r²SCAN predicts that D019 YMg3 has a free-carrier plasma frequency of 3.69 eV, an rms Fermi velocity ⟨v_F²⟩^(1/2) of 4.03 ×10⁵ m/s, a ρ·λ of 16.3 ×10⁻¹⁶ Ω m², a smallest intraband plasma frequency of 3.57 eV, a highest plasma frequency ω_p in any direction of 3.74 eV and a ρλ along the most favorable axis of 16.3 ×10⁻¹⁶ Ω m².

r²SCAN predicts that La2Co2Rh3B4 (space group Fmmm) has a free-carrier plasma frequency of 2.67 eV, an rms Fermi velocity ⟨v_F²⟩^(1/2) of 3.14 ×10⁵ m/s, a ρ·λ of 23.3 ×10⁻¹⁶ Ω m², a smallest intraband plasma frequency of 1.75 eV, a highest plasma frequency ω_p in any direction of 3.67 eV and a ρλ along the most favorable axis of 13.3 ×10⁻¹⁶ Ω m².

r²SCAN predicts that LiCrN2 (space group Pna2_1) has a free-carrier plasma frequency of 1.46 eV, an rms Fermi velocity ⟨v_F²⟩^(1/2) of 1.78 ×10⁵ m/s, a ρ·λ of 43.8 ×10⁻¹⁶ Ω m², a smallest intraband plasma frequency of 1.24 eV, a highest plasma frequency ω_p in any direction of 1.67 eV and a ρλ along the most favorable axis of 33.4 ×10⁻¹⁶ Ω m².

r²SCAN predicts that V3WIr4 (space group Pmmm) has a free-carrier plasma frequency of 5.69 eV, an rms Fermi velocity ⟨v_F²⟩^(1/2) of 4.49 ×10⁵ m/s, a ρ·λ of 7.68 ×10⁻¹⁶ Ω m², a smallest intraband plasma frequency of 4.82 eV, a highest plasma frequency ω_p in any direction of 6.14 eV and a ρλ along the most favorable axis of 6.59 ×10⁻¹⁶ Ω m².